Compound; Space group; Functional; Result
Ba₂NiZn; R3m, No. 160; r2SCAN+rVV10; "ρ_calc 4.78 g/cm3; energy above the convex hull of competing phases 43 meV/atom; cohesive energy (E_coh) 2.85 eV atom⁻¹; Fermi-level density of states 0.62 per eV per atom"
BaTm₂Te₄; Pnma, No. 62; r²SCAN; "ρ_calc 6.70 g/cm3; energy above the convex hull of competing phases -34 meV/atom"